transition-state theory on optB88-vdW//r²SCAN+rVV10 predicts that the reaction O-H* + MoO2Cl2 → O-MoO2Cl* + HCl at a full inhibitor layer of trimethoxy(propyl)silane (bound by Si(nPr)(OMe)3 + H* → SiC5H13O2* + CH4O; 1.8 per nm²) on TiN(111), with a full layer of O in the places of the next N, and H on one O in three (1.62 nm² cell, gas at 10 Pa) (remark: not checked against measurements; from a constrained structure, not a true saddle; other bonds change too; the products lie above the transition state; with estimated vibrations) has a decadic logarithm of the reaction probability per incident molecule at 400 °C of -2.6.